Simulation summary

Hf1 O4 Zr1 (Pc), substitutional platinum on the hafnium site (Pt_Hf), polar orthorhombic phase, Hf and Zr in alternate (001) planes, charge -3, spin 1/2, about C1 symmetry, nucleus: Pt with 3 O at 2.00 to 2.26 Å, 1 Zr at 2.77 Å and 1 Hf at 2.94 Å, part of the defect and with the most spin by HSE06 hybrid DFT (remark: transition-metal guests' couplings missed their lab check; this charge is never the stable one; much of the isotropic part may be the PAW potential's error; the orbital term is left out, and may be large) → principal ¹⁹⁵Pt hyperfine value (smallest in size) 2883 MHz, principal ¹⁹⁵Pt hyperfine value (middle in size) 3448 MHz, principal ¹⁹⁵Pt hyperfine value (largest in size) 3606 MHz, core-polarization part of the isotropic ¹⁹⁵Pt hyperfine coupling -1153 MHz